Calculated properties

Y2Sc3Al2InN8 [Pmm2]
functional: PET-OMat-S (machine-learned potential)
highest Γ-point phonon frequency of the simulation cell: 688.6 1/cm

ordered GaAs0.25P0.75 [P-43m, #215]
functional: PBE
highest Γ-point phonon frequency of the simulation cell: 338.2 1/cm
mixing enthalpy with respect to F-43m GaP and F-43m GaAs: 7.255 meV atom⁻¹

SrH2 [Fm-3m]
functional: PBE
highest Γ-point phonon frequency of the simulation cell: 999.9 1/cm

ordered Na1.75Li0.25O [P-43m, #215]
functional: PBE
highest Γ-point phonon frequency of the simulation cell: 372.4 1/cm

potassium hexachlorotellurate (K2TeCl6) [Fm-3m, #225]
functional: PBE
highest Γ-point phonon frequency of the simulation cell: 284.1 1/cm

Y3TlSi [Pm-3m, #221]
functional: PET-MAD-S 1.6 (machine-learned potential)
highest Γ-point phonon frequency of the simulation cell: 379.0 1/cm

MgCd2O3 [Cm, #8]
functional: r2SCAN
highest Γ-point phonon frequency of the simulation cell: 589.0 1/cm

Ca4MgPb3Ge4 [P-43m, #215]
functional: SevenNet-l3i5 (machine-learned potential)
highest Γ-point phonon frequency of the simulation cell: 202.4 1/cm

magnesium oxide (MgO)
functional: PBEsol+U
highest Γ-point phonon frequency of the simulation cell: 536.6 1/cm

Y4As2S3 [P-6m2, #187]
functional: PET-OMat-S (machine-learned potential)
highest Γ-point phonon frequency of the simulation cell: 357.2 1/cm

ordered Ba0.5Sr0.25Ca0.25ZrO3 [I4/mmm, #139]
functional: SevenNet-0 (machine-learned potential)
highest Γ-point phonon frequency of the simulation cell: 813.5 1/cm

SrPSe3, 2D sheet
functional: PBEsol
highest Γ-point phonon frequency of the simulation cell: 479.1 1/cm